Calculated properties

crystal & case & functional & remark & result \\
\hline
AlMe2Cl adsorbed on Si(111), with one Cl on each top Si atom & coverage 0.87 per nm², intact & rev-vdW-DF2//r2SCAN+rVV10 & not checked against measurements; counts from the monomer, though the vapour can be largely dimers & adsorption energy (negative if bound) -0.35 eV \\
Hacac on Rh(211) & Hacac: acetylacetone (enol) & optB88-vdW//rev-vdW-DF2 & the same calculation in rev-vdW-DF2 missed its lab check & adsorption energy (negative if bound) -2.03 eV; formation energy (against CH4(g), H2O(g) and H2(g)) 3.20 eV \\
AlH2(acac) on Ni(111) & acac: acetylacetonate & rev-vdW-DF2 & this method missed its lab check; a bond is so stretched that an adsorbate may be little more than its pieces; a pose with a barely broken bond is lower; some starts fell apart, so it may be short-lived & adsorption energy (negative if bound) -2.15 eV; formation energy (against Al(s), CH4(g), H2O(g) and H2(g)) 2.08 eV \\
NMe3 adsorbed on dried amorphous SiO2, with strained, exposed Si and 1.4 free OH per nm² & molecularly adsorbed at 0.69 per nm² & ωB97M-V//r2SCAN+rVV10 & the same calculation in r2SCAN+rVV10 missed its lab check; one small patch, and a learned potential made the glass; the surface is metastable, as it has a lower form & adsorption energy (negative if bound) -1.87 eV \\
adsorbed Al(CH3)3 on a NiAl(110) surface terminated by aluminum and nickel and already carrying 1.2 acetylacetonate ligands per square nanometer & 1.64 nm² cell, acac: acetylacetonate & rev-vdW-DF2 & this method missed its lab check on clean surfaces & adsorption energy (negative if bound) -1.01 eV \\
SiH2I2/bixbyite-Y2O3(111) (clean surface) & molecularly adsorbed at 0.52 per nm² & r2SCAN+rVV10 & not checked against measurements; at best metastable, as a reacted form is lower in r2SCAN+rVV10 & adsorption energy (negative if bound) -0.70 eV \\
Ru(CO)4 adsorbed on Ru(0001) precovered with 9.8 H per nm² & 1.02 nm² cell & RPBE//rev-vdW-DF2 & the same calculation in rev-vdW-DF2 missed its lab check on clean surfaces; it may split as it lands & adsorption energy (negative if bound) -1.69 eV \\
acetylacetone (enol) adsorbed on Si0.5Ge0.5(100), with OH on each dimer's Si and H on its Ge, on alternate sides of the row & molecularly adsorbed at 0.82 per nm² & RPBE-D3//r2SCAN+rVV10 & not checked against measurements; one random arrangement of the alloy; at best metastable, as a reacted form is lower in r2SCAN+rVV10 & adsorption energy (negative if bound) -0.76 eV \\